| formula | symmetry | case | method | ionization potential (IP) [eV] |
|---|---|---|---|---|
| Sr12Al14O33 (strontium aluminum oxide) | I-4, No. 82 | (100) facet | r2SCAN | 4.9 |
| rock salt CrN | - | (100) facet | r²SCAN+U | 3.8 |